r2SCAN+rVV10 gives Cs2At2Cl5 (space group C2/m) a shortest At–Cl distance of 2.60 Å and a shortest Cs–Cl distance of 3.51 Å.